Crystal & Symmetry & System & Functional & Result \\
\hline
Na2YInI6 & R3 & neutral Na vacancy (site 1 of 2), 30-atom cell, from the pure elements & r2SCAN & formation energy 2.96 eV \\
Ga$_{4}$Al$_{2}$N$_{5}$P & #8 & neutral nitrogen vacancy (site 3 of 5), supercell of 36 atoms & r2SCAN+D4 & total magnetization of the cell 1 Bohr magnetons; maximum spin magnetic moment on a single atom 0.053 Bohr magnetons \\
MgSc2Sn & P4/mmm & - & r2SCAN & N(E) within ~0.4 eV of E$_{F}$ 0.905 states/eV per atom \\
Sc$_{6}$Te$_{2}$Se & #12 & (010) surface, 5.7-Å-thick slab & r2SCAN & E$_{vac}$ − E$_{F}$ 3.22 eV \\
La$_{4}$AgAu$_{3}$Si$_{4}$ & #44 & - & PET-OMAD-S (machine-learned potential) & atomic volume 22.5 Å3/atom \\
MgIr$_{3}$ & #139 & neutral magnesium vacancy, Ir-rich case, periodic cell with 32 atoms & PBEsol & formation energy 2.23 eV \\
HfTi$_{5}$C$_{3}$N$_{3}$ & #99 & neutral carbon on the nitrogen site (site 3 of 3), supercell size: 48 atoms, reference: pure elements & PBEsol & formation energy 1.80 eV \\
AgInSn$_{2}$ & #123 & (110) surface, 7.0-Å-thick slab & MS-B86bl & E$_{vac}$ − E$_{F}$ 4.11 eV \\